Computed values

MnCu4Se4 in #121, (0 0 1) facet, 11.1 Å thick film by hybrid DFT (HSE06) -> computed E_gap 0.0 eV
CuPd2Sc in #139, (1 0 0) facet, 4.0 Å thick film by BEEF-vdW -> computed E_gap 0.0 eV
Sr3Si2As4 in C2/c, (001) surface, 12.4 Å film by hybrid DFT (HSE06) -> computed E_gap 1.7 eV
ThCaI6 in #12, sheet, thickness 1 layer by HSE06+D3(BJ) -> computed E_gap 3.7 eV
ordered Rb0.4Na0.6Br in #12 by hybrid DFT (HSE06) -> computed E_gap 5.1 eV
Zn4SSe2Te in Amm2 by hybrid DFT (HSE06) -> computed E_gap 1.6 eV
SnHf2Se6 in #162 by HSE06+D3 -> computed E_gap 0.7 eV
Zr3NO in #148, (0001) facet, 5.2 Å thick film by hybrid DFT (HSE06) -> computed E_gap 0.0 eV